DFT results

We ran PBE+D3 on a neutral selenium-on-sulfur antisite defect (Se(S)) in trigonal SnSSe (space group P-3m1, trigonal) (vs. pure elements, 24 atoms/cell) (remark: doubtful: it includes the strain energy of another functional's geometry) and found that its formation energy is 0.2 eV.

We ran r²SCAN on a neutral Zr-on-In antisite in Zr2InC MAX phase (space group P63/mmc) (32-atom cell, from the pure elements) and found that its formation energy is 1.6 eV.

We ran PET-OMat-S (machine-learned potential) on a neutral cadmium-on-tellurium antisite defect (Cd(Te)) (site 3 of 3) in monoclinic ordered CdSe₀.₄Te₀.₆ (space group Cm, monoclinic) (vs. pure elements, 30 atoms/cell) and found that its formation energy is 2.7 eV.

We ran PET-MAD-S 1.6 (machine-learned potential) on a neutral Cu interstitial in TeSe (space group P2) (24-atom cell, Se-rich) (remark: doubtful: it includes the strain energy of another functional's geometry) and found that its formation energy is 0.4 eV.

We ran PBEsol on a neutral vacancy on the fluorine sublattice (V(F)) (site 1 of 3) in tetragonal ordered Rb₀.₅K₀.₅MgF₃ (space group P4/mmm, tetragonal) (vs. pure elements, 30 atoms/cell) and found that its formation energy is 6.7 eV.

We ran PBEsol on a neutral vacancy on the aluminum sublattice (V(Al)) (11-fold site) in δ-Pd₂Al₃ (Pd-rich limit, 30-atom supercell) and found that its formation energy is 1.3 eV.

We ran LDA on a neutral vacancy on the gallium sublattice (V(Ga)) (site 1 of 2) in trigonal ordered Al₀.₅Ga₀.₅N (space group P3m1, trigonal) (vs. pure elements, 32 atoms/cell) (remark: doubtful: it includes the strain energy of another functional's geometry) and found that its formation energy is 7.7 eV.

We ran SevenNet-0+D3(BJ) (machine-learned potential) on a neutral vacancy on the oxygen sublattice (V(O)) (site 3 of 6) in orthorhombic ordered Hf₀.₂₅Zr₀.₇₅O₂ (space group Amm2, orthorhombic) (vs. pure elements, 24 atoms/cell) and found that its formation energy is 6.1 eV.

We ran PW91 on a neutral germanium-on-magnesium antisite defect (Ge(Mg)) (site 1 of 2) in trigonal ordered Mg₂Ge₀.₅Si₀.₅O₄ (space group P3m1, trigonal) (vs. pure elements, 28 atoms/cell) (remark: doubtful: it includes the strain energy of another functional's geometry) and found that its formation energy is 5.2 eV.

When neutral boron in an interstitial position (Bᵢ) in tetragonal Ti₂CuAl (space group P4/mmm, tetragonal) (vs. pure elements, 32 atoms/cell) is calculated with r²SCAN (remark: doubtful: it includes the strain energy of another functional's geometry), the formation energy is 0.7 eV.

When a neutral vacancy on the sulfur sublattice (V(S)) in rhombohedral LiYS₂ (space group R-3m, rhombohedral) (vs. pure elements, 28 atoms/cell) is calculated with r²SCAN (remark: doubtful: it includes the strain energy of another functional's geometry), the formation energy is 5.1 eV.

When a neutral gallium-on-titanium antisite defect (Ga(Ti)) in tetragonal GaTiTaO₆ (space group P4₂nm, tetragonal) (vs. pure elements, 36 atoms/cell) is calculated with PBE, the formation energy is 5.5 eV.